When AgBaGe2Mg in I-4m2, #119 is calculated with r2SCAN+D3(BJ), the density of states within about 0.4 eV of the Fermi level is 0.258 states/eV per atom. We ran DFT (PBEsol) on Hf2Ir3MoTi2 in F222, #22 and found that its density of states within about 0.4 eV of the Fermi level is 0.541 states/eV per atom and its energy of mixing from Ti4MoIr3 and Hf4MoIr3 in the I4/mmm structure is 34.11 meV/atom. We ran DFT (PBEsol) on a neutral molybdenum vacancy (VMo) (next to 11 Al and 1 Ti) in Al8Mo2Ti in Cm, #8 (33-atom simulation cell) and found that its density of states within about 0.4 eV of the Fermi level is 0.440 states/eV per atom. When a neutral bismuth vacancy (VBi) in BiMg3Rh3 in R-3m, #166 (28-atom simulation cell) is calculated with DFT (PBEsol), the density of states within about 0.4 eV of the Fermi level is 0.317 states/eV per atom. When a neutral titanium vacancy (VTi) in MoNTi in P4/nmm, #129 (24-atom simulation cell) is calculated with DFT (r2SCAN), the density of states within about 0.4 eV of the Fermi level is 0.496 states/eV per atom. We ran hybrid DFT (HSE06) on a substitutional platinum impurity at the vanadium site (Pt_V) in B2 RuV (1 out of 16) and found that its density of states within about 0.4 eV of the Fermi level is 0.666 states/eV per atom. When Al4CuNiRh6 in I4/mmm, #139 is calculated with DFT (PBEsol), the density of states within about 0.4 eV of the Fermi level is 0.698 states/eV per atom, the spin polarisation near the Fermi level is -23.39 %, the largest spin moment on one atom is 0.804 μB and the energy of mixing from Rh3CuAl2 and Rh3NiAl2 in the P4/mmm structure is -0.366 meV/atom. We ran hybrid DFT (HSE06) on a neutral platinum vacancy (VPt) (next to 4 Ge, 2 Pd, 2 Pt and 2 Si) in Ge6Pd3Pt5Si2 in Pm, #6 (32-atom simulation cell) and found that its density of states within about 0.4 eV of the Fermi level is 0.222 states/eV per atom.